DFT results

Calculations on a (101)-oriented surface of TaNb₇Mn₁₆Sn₈ in No. 25 with r²SCAN yield a surface energy σ of 1.08 J m⁻². With r²SCAN, we obtain for a (0001)-oriented surface of AcBiOF₄ in No. 156 (remark: perhaps lowered by a distortion) a surface energy σ of 0.51 J m⁻². With r2SCAN+D4, we obtain for a (010)-oriented surface of As₂TeSe₂ in No. 14 a surface energy σ of 0.16 J m⁻². With r²SCAN, we obtain for the (110) surface of K12Ga5Ge7H41 in Pm a surface energy σ of 0.18 J m⁻². Calculations on the (201) surface of Sr3Sn2S7 in Pbam with r2SCAN+rVV10 yield a surface energy σ of 0.71 J m⁻². With r²SCAN, we obtain for a (001)-oriented surface of Cr₇MnSi₁₆ in No. 123 a surface energy σ of 2.49 J m⁻². With GGA-PBEsol, we obtain for the (0001) surface of Nb4V3Mn11 in P-3m1 a surface energy σ of 3.15 J m⁻². With r²SCAN, we obtain for a (101̄0)-oriented surface of Zr₆MnTe₂ in No. 189 a surface energy σ of 1.11 J m⁻². With r2SCAN+rVV10, we obtain for the (10-2) surface of Mg2(BO3)(OH) in P21 a surface energy σ of 0.89 J m⁻². Calculations on the (103) surface of Ti2NbV in Imm2 with r²SCAN yield a surface energy σ of 2.01 J m⁻². With r²SCAN, we obtain for a (112)-oriented surface of Pt₂ThO₄ in No. 88 (remark: may be polar) a surface energy σ of 1.30 J m⁻². With r²SCAN, we obtain for a (101)-oriented surface of ordered Cs₀.₇₅Li₀.₂₅Ge in No. 62 a surface energy σ of 0.26 J m⁻². With r2SCAN+rVV10, we obtain for a (010)-oriented surface of CdBiAs in No. 24 a surface energy σ of 0.58 J m⁻². With r²SCAN, we obtain for the (012) surface of KBe5Al4B11O28 in P2 a surface energy σ of 1.45 J m⁻². With r2SCAN+rVV10, we obtain for a (111)-oriented surface of BaMgTe₂ in No. 62 a surface energy σ of 0.58 J m⁻². Calculations on a (110)-oriented surface of VCoAl₂ in No. 123 with r²SCAN yield a surface energy σ of 2.21 J m⁻². Calculations on a (100)-oriented surface of ScMoF₆ in No. 225 with r²SCAN (remark: may be polar) yield a surface energy σ of 0.99 J m⁻². With r2SCAN+rVV10, we obtain for a (101)-oriented surface of Ca₂SnS₄ in No. 81 a surface energy σ of 0.65 J m⁻². With r²SCAN, we obtain for a (202̄1)-oriented surface of CrAs (chromium monoarsenide) in No. 194 a surface energy σ of 1.48 J m⁻². Calculations on the (010) surface of Y3CuTe5 in Pbam with r²SCAN yield a surface energy σ of 0.22 J m⁻². With r²SCAN, we obtain for a (310)-oriented surface of γ-trigermanium tetranitride in No. 227 a surface energy σ of 2.00 J m⁻². With r²SCAN, we obtain for a (010)-oriented surface of MnCoB in No. 62 a surface energy σ of 2.59 J m⁻². Calculations on a (100)-oriented surface of AgGe₄As₃ in No. 215 with r²SCAN yield a surface energy σ of 0.47 J m⁻². With r²SCAN, we obtain for a (110)-oriented surface of K₅Ag₈TbF₃₂ in No. 89 (remark: may be polar) a surface energy σ of 0.29 J m⁻².